DFT results

CuPt-ordered InGaP2 (R3m) by PBE+D3 → calculated band gap E_g 0.8 eV [lab value: band gap 1.8 eV (CuPt-ordered, 298 K, approximate, spontaneously ordered sample)]
rhombohedral Ga₂TeSe (No. 160), Cl_Se, under -1% of biaxial strain in the (0001) plane (on the ordered crystal's own axes), 14.3% Cl by PBE+D3(BJ) → lattice parameter a 3.899 Å, c-axis lattice parameter 24.44 Å, average bond length at the dopant site (3 nearest neighbors) 2.602 Å, volumetric strain based on volume per atom -0.172 %